DFT results

| crystal | symmetry | functional | remark | electron effective mass [m0] |
|---|---|---|---|---|
| GaBNAs | P-6m2, #187 | MS-PBEl | doubtful: the gap is so narrow that the bands may be inverted | 0.09 |
| Cd2PbS2Te | Imm2 | TPSS | doubtful: it relaxed to a cell whose proportions differ from the given one's by over 8% | 0.36 |
| Hf$_2$N$_2$Te | Immm, #71 | WC | doubtful | 0.33 |
| Cd$_3$BeS$_3$Te | P3m1, #156 | r2SCAN | doubtful: the gap is so narrow that the bands may be inverted | 0.14 |
| Tl2CaGeS4 | I-42m | LDA | - | 0.52 |
| ordered Mg$_{0.8}$Zn$_{0.2}$Te | R3m, #160 | LDA | - | 0.14 |
| Ag$_2$RaSiS$_4$ | I-42m, #121 | r2SCAN | - | 0.24 |
| SrSb$_2$SnO$_6$ | R3, #146 | r2SCAN | doubtful | 0.64 |
| half-Heusler NbIrGe | - | PBEsol | - | 0.22 |
| ScCuHfS$_4$ | Imma, #74 | GAM | doubtful: the gap is so narrow that the bands may be inverted | 0.20 |
| YAgS2 | P-421m | HSE12s | - | 0.54 |
| ordered Ba$_{0.5}$Ca$_{0.5}$TiO$_3$ | R3, #146 | LDA+U | doubtful | 3.78 |
| LiAuP$_2$ | C2/m, #12 | r2SCAN+rVV10 | - | 0.21 |
| Cs2ZnGeTe4 | I-42m | r2SCAN+SOC | - | 0.47 |
| SrPtO$_3$ | Cmcm, #63 | mBJ | doubtful | 1.23 |
| BeCuInSe$_3$ | Cm, #8 | PBEsol | - | 0.08 |
| Rb$_3$LuBr$_6$ | R-3, #148 | PBEsol | - | 0.37 |
| BeOsSi | I4mm, #107 | LAK | - | 0.53 |
| SrYAuS3 | Cmcm | r2SCAN | doubtful | 0.32 |
| CaLaSbTe | R3m, #160 | LDA | doubtful: the gap is so narrow that the bands may be inverted | 0.25 |
| MgGeO3 | R32 | r2SCAN | - | 0.33 |
| Ga$_2$AlPAs$_2$ | P3m1, #156 | v2-sregTM | - | 0.36 |
| BiCuO2 | P63/mmc | PBEsol | - | 0.39 |
| rubidium orthovanadate (Rb$_3$VO$_4$) | P-43m, #215 | mBEEF | - | 0.89 |